Calculated properties

Formula	Space group	Case	Functional	Remark	Result	observed
LaYSc2O6	Cm	-	DFT (LDA)	doubtful	hole conductivity effective mass (directional harmonic mean) 1.832 m₀	-
SnTi5N6	C2/m, No. 12	Pb atom occupying a Ti lattice site (site 1 of 3), 1 out of 10	MACE-MPA-0 (machine-learned potential)	doubtful: it relaxed to a cell whose proportions differ from the given one's by over 8%	substitution energy 6.00 eV	-
beta-GaN	-	(110) slab, 9.5 Å thick film	PBEsol+D3(BJ)	-	ionization potential (IP) 5.66 eV	GaN (P63mc): ionisation energy = 7.5 eV (p-type; sum of electron affinity and band gap)
Al4ZnMgO8	F-43m, No. 216	-	rigid-ion Morse (force field)	-	arithmetic mean of the Voigt and Reuss shear moduli 83.64 GPa; E_VRH 222.6 GPa; maximum phonon frequency at Γ (simulation cell) 951.5 cm-1; mixing enthalpy with respect to Fd-3m ZnAl2O4 and Fd-3m MgAl2O4 0.031 meV/atom; isotropic Poisson ratio (VRH) 0.331; longitudinal sound velocity v_l (polycrystalline) 8.946 km s⁻¹	-